RuIr(110) surface (space group P4/mmm, No. 123), thickness t = 7.6 Å
functional: DFT-PBEsol
electronic DOS in a window of about ±0.2 eV centered on the Fermi energy: 1.152 states/eV per atom

V (space group Im-3m), (110) surface, 12.6 Å film
functional: DFT-r2SCAN
electronic DOS in a window of about ±0.2 eV centered on the Fermi energy: 1.533 states/eV per atom

HfTaSe2Te2 (space group Pm), sheet, 1 layer
functional: DFT (LDA)
remark: doubtful
electronic DOS in a window of about ±0.2 eV centered on the Fermi energy: 0.509 states/eV per atom

In2GaAl3As6 (space group C2/m), (100) surface, 20.4 Å film
functional: DFT (LDA)
electronic DOS in a window of about ±0.2 eV centered on the Fermi energy: 0.353 states/eV per atom

TiNbO4 (space group Cmmm, No. 65)
functional: DFT (LDA)
electronic DOS in a window of about ±0.2 eV centered on the Fermi energy: 0.594 states/eV per atom

HfZrN(100) surface (space group Pmn21, No. 31), thickness t = 4.9 Å
functional: DFT-PBE
electronic DOS in a window of about ±0.2 eV centered on the Fermi energy: 0.931 states/eV per atom

AgSe, (110) thin film, thickness ~10 Å, S replacing the outermost Se atoms
functional: DFT-PBE
electronic DOS in a window of about ±0.2 eV centered on the Fermi energy: 0.968 states/eV per atom

NiSi2(111) surface (space group Fm-3m, No. 225), thickness t = 15.7 Å
functional: DFT-PBE
electronic DOS in a window of about ±0.2 eV centered on the Fermi energy: 0.333 states/eV per atom

Si2CGe(11-20) surface (space group R3m, No. 160), thickness t = 5.1 Å
functional: DFT-PBE
electronic DOS in a window of about ±0.2 eV centered on the Fermi energy: 0.330 states/eV per atom

1T-FeCl2 (space group P-3m1), sheet, 1 layer
functional: DFT (LDA)
electronic DOS in a window of about ±0.2 eV centered on the Fermi energy: 0.823 states/eV per atom
near-EF spin polarization: -100 %
maximum local spin moment: 3.389 μ_B

ZrCuInBi (space group P4/nmm, No. 129)
functional: WC
electronic DOS in a window of about ±0.2 eV centered on the Fermi energy: 0.432 states/eV per atom

AuAlTe2(11-20) surface (space group R3m, No. 160), thickness t = 6.7 Å
functional: DFT-PBEsol
electronic DOS in a window of about ±0.2 eV centered on the Fermi energy: 0.285 states/eV per atom

Hf3TiC4 (space group P4/mmm, No. 123)
functional: DFT-PBEsol
electronic DOS in a window of about ±0.2 eV centered on the Fermi energy: 0.145 states/eV per atom
G_Hill: 188.0 GPa
Young's modulus (Voigt–Reuss–Hill average): 450.6 GPa
elastic stiffness coefficient c11: 493.1 GPa
elastic stiffness coefficient c12: 149.3 GPa
elastic stiffness coefficient c13: 104.1 GPa

CoNiAl2 (space group Pmma, No. 51)
functional: DFT-r2SCAN
electronic DOS in a window of about ±0.2 eV centered on the Fermi energy: 0.530 states/eV per atom

TiAl(100) surface (space group P4/nmm, No. 129), thickness t = 9.8 Å
functional: DFT-PBEsol
electronic DOS in a window of about ±0.2 eV centered on the Fermi energy: 0.949 states/eV per atom

Si5C (space group I-4m2, No. 119)
functional: DFT-PBEsol
electronic DOS in a window of about ±0.2 eV centered on the Fermi energy: 0.066 states/eV per atom

HfZrN2(10-10) surface (space group R-3m, No. 166), thickness t = 4.6 Å
functional: DFT-PBE
electronic DOS in a window of about ±0.2 eV centered on the Fermi energy: 0.376 states/eV per atom

MoAl5 (space group P6322), (10-10) surface, 12.7 Å film
functional: DFT-PBEsol
electronic DOS in a window of about ±0.2 eV centered on the Fermi energy: 0.374 states/eV per atom

fluorite-type AuGa2(111) surface, thickness t = 10.5 Å
functional: DFT-r2SCAN
electronic DOS in a window of about ±0.2 eV centered on the Fermi energy: 0.426 states/eV per atom

Fe5Co (space group Cmmm, No. 65)
functional: BLYP
electronic DOS in a window of about ±0.2 eV centered on the Fermi energy: 0.691 states/eV per atom
near-EF spin polarization: 19.36 %
maximum local spin moment: 2.529 μ_B

NiFe (space group C2/m, No. 12)
functional: DFT-r2SCAN
electronic DOS in a window of about ±0.2 eV centered on the Fermi energy: 0.747 states/eV per atom
mean Fermi speed: 3.485 10⁵ m/s
near-EF spin polarization: -64.59 %
maximum local spin moment: 2.870 μ_B
experiment: Fe0.5Ni0.5 (alloy, Fm-3m): ordered moment 2.6 μB (for Fe, neutron diffraction and magnetometry)

RuNi2Si6 (space group I4/mmm, No. 139)
functional: DFT-PBE
electronic DOS in a window of about ±0.2 eV centered on the Fermi energy: 0.305 states/eV per atom
G_Hill: 46.17 GPa
Young's modulus (Voigt–Reuss–Hill average): 125.9 GPa
elastic stiffness coefficient c11: 211.7 GPa
elastic stiffness coefficient c12: 97.52 GPa
elastic stiffness coefficient c13: 143.4 GPa

Ta2VC3 (space group P-3m1)
functional: vdW-DF-C09
electronic DOS in a window of about ±0.2 eV centered on the Fermi energy: 0.400 states/eV per atom

6R-CaSi2(11-20) surface (space group R-3m, No. 166), thickness t = 9.7 Å
functional: DFT-PBE
electronic DOS in a window of about ±0.2 eV centered on the Fermi energy: 0.347 states/eV per atom